Task: estimate the HSE06 on r²SCAN+rVV10 geometries result for a perovskite SrTiO3/BaZrO3 (111) superlattice (period of 3 + 1 cation planes, relaxed to zero stress) (remark: not checked against measurements).
Answer: energy relative to 0.75 perovskite SrTiO3 + 0.25 perovskite BaZrO3 122.6 meV per formula unit